{"formula": "TiAg2Al", "sg": "Fm-3m, cubic", "xc": "r2SCAN", "elastic constant C44 [GPa]": 80.28, "Poisson's ratio (Hill average)": 0.387}